DFT results

## the reaction SiH4* → SiH3* + H* on Si-terminated tetragonal WSi2(112) precovered with 8.0 Cl per nm², 1.24 nm² cell
harmonic transition-state theory on optB88-vdW//rev-vdW-DF2 results
remark: the same calculation in rev-vdW-DF2 missed its lab check on clean surfaces' barriers; the surface itself rearranges; the layer rearranges into a lower form than its reference; the layer has a lower arrangement that the search missed; counts from the reactant's rearranged layer; may include a further rebuilding of the surface
log₁₀ of the forward rate constant k_f (s⁻¹) at 200 °C: -7.3
log₁₀ of the forward rate constant k_f (s⁻¹) at 300 °C: -4.1
log₁₀ of the forward rate constant k_f (s⁻¹) at 400 °C: -1.8

## cation-codoped polar orthorhombic HfO2 containing La (3.12% of cation sites) and P (3.12% of cation sites), zero stress, single Hf30LaPO64 SQS, lowest-energy unconstrained switching path found, 32 f.u. reversed
HSE06 on r2SCAN+rVV10 geometries results
remark: not checked against measurements
energy barrier for polarization reversal: 30.4 meV per formula unit